DFT (r2SCAN) predicts that the MgZnS2 (110) surface in I-42d, tetragonal (slab thickness = 7.8 Å) has a theoretical band gap E_g of 3.51 eV.
r2SCAN+rVV10 predicts that the NiCu2Al3 (101) surface in P4/mmm, tetragonal (slab thickness = 11.2 Å) has a theoretical band gap E_g of 0.00 eV.
hybrid DFT (HSE06) predicts that Mo6SbAs in Pm-3, cubic has a theoretical band gap E_g of 0.00 eV.
hybrid DFT (HSE06) gives the RbO2F2 (100) surface in C2/m, monoclinic (slab thickness = 6.7 Å) a theoretical band gap E_g of 0.00 eV.
DFT (r2SCAN) predicts that the (110) surface of nickel(II) selenide (NiSe) in P42/mnm, tetragonal (slab thickness = 9.1 Å) has a theoretical band gap E_g of 0.00 eV.
r2SCAN+rVV10 predicts that chromium selenide bromide (CrSeBr) in P3m1, trigonal has a theoretical band gap E_g of 1.40 eV.
hybrid DFT (HSE06) gives a (10-11) thin film of molybdenum sesquioxide (Mo2O3) (around 10 angstroms thick, outermost oxygen swapped out for sulfur) a theoretical band gap E_g of 0.00 eV.
hybrid DFT (HSE06) predicts that a (001) thin film of FeCo6Ni2 (roughly 10 angstroms thick, using the ordered phase's crystallographic axes, outermost cobalt atoms replaced by palladium) has a theoretical band gap E_g of 0.00 eV.
HSEsol+SOC predicts that the (10-10) surface of RbAgF2 in R-3m (11.8 Å film) has a theoretical band gap E_g of 2.31 eV.
hybrid DFT (HSE06) predicts that RbMgAuTe2 in Cmme has a theoretical band gap E_g of 2.83 eV.
HISS predicts that the Sc2In3 (100) surface in P4/m, tetragonal (slab thickness = 10.6 Å) has a theoretical band gap E_g of 0.00 eV.
PBEsol+DMFT gives MnAg3S4 in I-42m, tetragonal a theoretical band gap E_g of 0.00 eV.
HSE06+D3 gives a sheet of PbZnTe2 in R3m (3 layers) a theoretical band gap E_g of 1.38 eV.
DFT (PBEsol) predicts that the Sr2Bi2O2Se3 (010) surface in C2/m, monoclinic (slab thickness = 8.1 Å) has a theoretical band gap E_g of 1.47 eV.
HSE12s predicts that the ZrTaIr2 (110) surface in P4/mmm, tetragonal (slab thickness = 10.5 Å) has a theoretical band gap E_g of 0.00 eV.
hybrid DFT (HSE06) predicts that the Mg2NbIr (110) surface in F-43m, cubic (slab thickness = 4.5 Å) has a theoretical band gap E_g of 0.00 eV.
DFT (PBEsol) gives a (110) thin film of AgCu3 (thickness ≈ 8 Å, indexed as {100} in the underlying cubic cell, Rh substituted for the outermost Ag) a theoretical band gap E_g of 0.00 eV.
hybrid DFT (HSE06) gives a (100) thin film of CoPt2Ni (thickness ≈ 9 Å, indexed as {110} in the underlying tetragonal cell, Pd substituted for the outermost Pt) a theoretical band gap E_g of 0.00 eV.
DFT (LDA) gives the CuSn2As3 (010) surface in Cc, monoclinic (slab thickness = 12.4 Å) a theoretical band gap E_g of 0.00 eV.
BEEF-vdW gives a (110) thin film of NbVMn2 (≈10-Å-thick layer) a theoretical band gap E_g of 0.00 eV.
hybrid DFT (HSE06) gives NiNbP2 in P63/mmc, hexagonal a theoretical band gap E_g of 0.00 eV.
DFT (r2SCAN) predicts that Ta2MnFe7Cd2 in Pm has a theoretical band gap E_g of 0.00 eV.
DFT (PBEsol) predicts that alpha-quartz GeO2 in P3221 has a theoretical band gap E_g of 3.37 eV. Experiment gives it a band gap of 6.6 eV (hexagonal, quartz type).
DFT (LDA) predicts that Hf2N2O in I4/mmm, tetragonal has a theoretical band gap E_g of 1.78 eV.